Crystal, Symmetry, expt., Theory, Result
TiVN2, P2/c, -, r2SCAN, calculated density 5.70 g/cm³; energy above the lowest-energy combination of other phases 52 meV per atom; atomization energy per atom 6.33 eV/atom; total DOS at the Fermi energy 0.26 per eV per atom
ZnTa₂O₅, P1, -, r2SCAN, calculated density 7.61 g/cm³; energy above the lowest-energy combination of other phases 39 meV per atom; atomization energy per atom 6.61 eV/atom; total DOS at the Fermi energy 0.05 per eV per atom
YMgCo₂, Pmma, -, PBEsol, calculated density 5.48 g/cm³; energy above the lowest-energy combination of other phases 32 meV per atom; total DOS at the Fermi energy 1.02 per eV per atom
ZnPd₂SiO₅, I4̄2d, -, r2SCAN, calculated density 5.84 g/cm³; energy above the lowest-energy combination of other phases 92 meV per atom; atomization energy per atom 4.72 eV/atom
Mn₂GeO₄, Pnma, "density 4.79 g/cm³ (α, olivine type, X-ray density)", r2SCAN, calculated density 4.84 g/cm³; energy above the lowest-energy combination of other phases 15 meV per atom; atomization energy per atom 5.00 eV/atom
Sc2NbO5, Cmcm, -, r2SCAN, calculated density 4.14 g/cm³; energy above the lowest-energy combination of other phases 91 meV per atom; atomization energy per atom 6.98 eV/atom
InGa₂Ge₃, P3m1, -, r2SCAN, calculated density 5.78 g/cm³; energy above the lowest-energy combination of other phases 35 meV per atom; atomization energy per atom 3.25 eV/atom; total DOS at the Fermi energy 0.21 per eV per atom
Mn₂VTe₅, C2/m, -, r2SCAN+rVV10, calculated density 6.29 g/cm³; energy above the lowest-energy combination of other phases 68 meV per atom; atomization energy per atom 3.48 eV/atom; total DOS at the Fermi energy 0.46 per eV per atom
Fe₂W₂O₉, Cmc2₁, -, r2SCAN+U, calculated density 5.67 g/cm³; energy above the lowest-energy combination of other phases 71 meV per atom
AgCuTh₂N₂Te₂, P4̄m2, -, r2SCAN, calculated density 8.95 g/cm³; atomization energy per atom 5.40 eV/atom
Ti₂GaSi, P2₁/c, -, r2SCAN, calculated density 5.22 g/cm³; energy above the lowest-energy combination of other phases 12 meV per atom; atomization energy per atom 4.89 eV/atom; total DOS at the Fermi energy 0.59 per eV per atom
Al₂SiO₅, C2/c, "Al2SiO5 (andalusite, Pnnm): density 3145 kg/m³ (single crystal)", SCAN, calculated density 4.01 g/cm³